Computed values

When the potassium plutonium chloride K2PuCl6 in #164 is calculated with PBEsol, the ρ is 3.461 g cm⁻³, the mean nearest-neighbour distance is 2.756 angstrom, the a-axis lattice constant is 7.164 angstrom, the length of lattice vector c is 5.774 angstrom and the mean distance d_avg of the 12 nearest atoms from the K site is 3.546 angstrom.
When GeBi2Se4 in #166 is calculated with PET-OMat-S (machine-learned potential) (remark: without LO-TO splitting), the highest optical phonon frequency at Γ is 222 cm^-1.
We ran PBEsol+SOC on the calcium tungsten manganese phosphide CaWMnP2 in #119 and found that its electronic density of states near the Fermi level (within about 0.2 eV) is 0.641 states/eV per atom, its largest atomic spin magnetic moment is 2.296 μ_B and its largest absolute orbital contribution to an atom's magnetic moment is 0.089 μ_B.
We ran PBEsol on Ga4BP5 in #119 and found that its compression modulus is 96 GPa.
We ran PBEsol on NaAlGeSe4 in I-4 and found that its total (electronic + ionic) dielectric constant is 9.1.
When B2 CaO (under 6 GPa pressure) is calculated with HSE06, the calculated bandgap is 4.49 eV. Measurements on CaO (Fm-3m) at ambient pressure find a band gap of 6.9 eV (direct, optical).
When TaPd7 in I4/mmm (+1.5% biaxial strain in the (110) plane) is calculated with PBEsol, the electronic density of states near the Fermi level (within about 0.2 eV) is 0.485 states/eV per atom, the strain energy is 7.395 meV per atom and the mean in-plane stress σ∥ (positive = tensile) is 5.454 GPa.
When Mg4RhPd2Ag intermetallic in #166 (+2% equibiaxial strain in (0001)) is calculated with vdW-DF-C09, the calculated bandgap is 0.00 eV.
We ran ωB97X on the scandium hafnium tantalum oxide ScHfTaO6 in #163 (ε_biax = -2.25% in the (0001) plane, all other strains zero) and found that its calculated direct gap Eg,dir is 10.76 eV.
We ran r²SCAN+D3(BJ) on α-UH2O4 (+3% equibiaxial strain in (100)) and found that its hole effective mass (harmonic mean over directions) is 2.054 m₀, its strain energy is 5.969 meV per atom and its mean in-plane stress σ∥ (positive = tensile) is 2.689 GPa.
When the rubidium hafnium selenide Rb4HfSe4 in #121 (+0.75% equibiaxial strain in (001)) is calculated with MACE-MPA-0 (machine-learned potential), the average volume per atom is 51.0 Å³/atom.
When InAlS2Se in #36 (+3% equibiaxial strain in (010)) is calculated with LDA, the hole effective mass (harmonic mean over directions) is 0.849 m₀.
We ran PET-MAD-S 1.6 (machine-learned potential) on Ru2Ni6Si3Ge in #6 (-0.5% equibiaxial strain in (100)) and found that its average volume per atom is 11.6 Å³/atom.
We ran LDA on MgSe2 in R-3m and found that its average volume per atom is 24.4 Å³/atom.
When the titanium zirconium vanadium telluride TiZrVTe6 in #8 is calculated with HSE06 (remark: doubtful: it includes the strain energy of another functional's geometry), the formation energy from the elements is -0.82 eV atom⁻¹.
When In4Sb3PS4 in Cm is calculated with r²SCAN (remark: doubtful: it includes the strain energy of another functional's geometry), the formation energy from the elements is -0.41 eV atom⁻¹.
When Mn2ZnGa intermetallic in #123 is calculated with PET-OMat-S (machine-learned potential), the formation energy from the elements is -0.08 eV atom⁻¹.
We ran LDA on Mg6InAl in P4/mmm and found that its electronic density of states near the Fermi level (within about 0.2 eV) is 0.393 states/eV per atom.
When Ta4VCo5 intermetallic in #123 is calculated with MACE-MPA-0 (machine-learned potential) (remark: without LO-TO splitting), the highest optical phonon frequency at Γ is 200 cm^-1.
When Sr2BiSbO6 in #12 is calculated with PBEsol, the mean distance d_avg of the 12 nearest atoms from the Sr site is 2.994 angstrom.
When Ir8Li3HgGe4 in I4/mmm is calculated with PBEsol (remark: doubtful), the electronic density of states near the Fermi level (within about 0.4 eV) is 0.259 states/eV per atom.
When the iron fluoride FeF4 in #121 is calculated with rVV10, the total magnetic moment per atom is 0.80 μB per atom.
When EuPtAl2 in Cmcm is calculated with PBEsol+SOC, the electronic density of states near the Fermi level (within about 0.2 eV) is 1.617 states/eV per atom, the largest atomic spin magnetic moment is 6.456 μ_B and the largest absolute orbital contribution to an atom's magnetic moment is 0.540 μ_B.
When MgCu2SiS2Se2 in #5 is calculated with r²SCAN, the calculated bandgap is 1.70 eV.
We ran r²SCAN on ScCo2Sn intermetallic in #123 (ordered, space group P4/mmm, 33% unlike pairs) (remark: doubtful) and found that its total magnetic moment per atom is 0.35 μB per atom. Measurements on ScCo2Sn (Fm-3m) find a saturation moment per atom of 0.255 μB (at 4.2 or 5 K).
When MoIrCo5Al intermetallic in #38 (-1% equibiaxial strain in (100)) is calculated with LDA (remark: doubtful: the average over energy may be far from the value at the Fermi level itself, and can even change the other way), the electronic density of states near the Fermi level (within about 0.2 eV) is 1.232 states/eV per atom.
We ran r²SCAN on AuCu2GeTe4 in I-42m (+1% biaxial strain in the (001) plane) and found that its electronic density of states near the Fermi level (within about 0.2 eV) is 0.471 states/eV per atom, its strain energy is 0.934 meV per atom and its mean in-plane stress σ∥ (positive = tensile) is 0.523 GPa.
We ran HISS on Nb3Ru5Ni4 intermetallic in #47 (ε_biax = -3% in the (100) plane, all other strains zero) and found that its electronic density of states near the Fermi level (within about 0.4 eV) is 0.417 states/eV per atom, its strain energy is 52.00 meV per atom and its mean in-plane stress σ∥ (positive = tensile) is -22.70 GPa.
When RuAgCu2 intermetallic in #10 is calculated with LDA, the electronic density of states near the Fermi level (within about 0.2 eV) is 0.438 states/eV per atom and the mean Fermi velocity ⟨vF⟩ is 4.913 10⁵ m/s.
We ran HSE06 on BeZnGe2N4 in #39 and found that its relative energy E_rel (reference: I-4 ordering) is 53.32 meV per atom.
We ran TPSS on CaAgTe2 in P4/mmm (on the lattice of CaAgSe2) and found that its calculated bandgap is 0.00 eV.
When Mn2B in I4/mcm is calculated with PBEsol, the electronic density of states near the Fermi level (within about 0.2 eV) is 0.796 states/eV per atom.